Calculated properties

r²SCAN+rVV10 predicts that the (0001) surface of TlPa2O6 (P-3m1) has an ionization potential of 6.02 eV.